Calculated properties

a-HfO2/a-InGaZn4O7 stack, O atom (bonded to 3 Zn at 1.92 to 2.22 Å and 1 Hf at 2.17 Å; 3.3 Å from the defect's centre; 1.2 Å into the amorphous InGaZn4O7 from the interface) at an O vacancy with added 2 H (charge +2; 0.1 Å into the amorphous InGaZn4O7 from the interface) in a stack
functional: DFT-HSE06
remark: one small model of the interface; includes a wider rearrangement of the stack
intrinsic-atomic-orbital (IAO) charge of O (ground state): -1.21 e

zinc-blende-type AlN alloyed with Lu at a cation fraction of 16.7%, 0 GPa, Al40Lu8N48 quasirandom supercell, single configuration
functional: r²SCAN+rVV10
effective coordination number of Al: 4.0
mean bond length of Al: 1.906 Å
effective coordination number of Lu: 4.0
mean bond length of Lu: 2.143 Å
effective coordination number of N: 3.8
mean bond length of N: 1.925 Å

W single atom + 2 V_S (adjacent, both top layer) in free-standing 1H-WS2 monolayer
functional: rev-vdW-DF2 on r²SCAN+rVV10 geometries
remark: not checked against measurements; from below, a trap on the path costs more to leave; leaving the opening costs more
barrier to pass through the sheet from where it lands (from above): 3.36 eV
barrier to pass through the sheet from where it lands (from below): 1.81 eV

P_Al defect in the topmost plane of the Al-terminated (110) surface of Al3Ti
functional: r²SCAN+rVV10 on rescaled rev-vdW-DF2 geometries
remark: the same calculation in rev-vdW-DF2 missed its lab check on pure metals
substitution energy (P taken from gaseous PH3 minus 3/2 H2, Al returned to solid Al): -1.15 eV
segregation energy (from the like site 5.4 Å deep, negative if this site is favored): -0.73 eV

gaseous FSO3H, name: fluorosulfonic acid
functional: ωB97M-V without VV10//ωB97X-D3(BJ)
remark: not checked against measurements
mean static electronic polarizability: 4.73 Å³

underdense amorphous InGaZnO4 of density 4.75 g/cm³, O atom (bonded to 2 In and 1 Ga; to 2 In, 1 Ga and 1 Zn without the defect; 3.18 Å from the defect) at an O vacancy holding two H (charge 0; as two H on metals; the missing O was bonded to 1 In and 3 Zn; nearest metals Zn at 1.9 Å, In at 2.0 Å, Zn at 2.1 Å, Zn at 2.9 Å and Zn at 3.1 Å)
functional: DFT-r2SCAN
remark: such values missed their lab check; a learned potential made the glass
quadrupole coupling C_Q of ¹⁷O: 4.89 MHz
field-gradient asymmetry η: 0.37

ion-pair production in the gas phase (e + BaH2 → BaH⁺ + H⁻ + e)
functional: CCSD(T)//ωB97X-D3(BJ)
remark: not checked against measurements
thermochemical threshold energy at 0 K: 6.43 eV

amorphous Si3N4 with 4.3 NH2 and 4.3 NH per 100 Å² of surface, reaction N-H* + Si3H8 → N-SiH(SiH3)2* + H2, 1.16 nm² supercell
functional: ωB97M-V//r²SCAN+rVV10
remark: not checked against measurements; its edge-sharing tetrahedra may be unusually reactive; one patch of a glass that a learned potential made; the slab has a lower form
reaction energy (from the separated reactants to the adsorbed products): -0.84 eV
reaction energy (from the separated reactants to the separated products): -0.73 eV
desorption energy of the gaseous product: 0.11 eV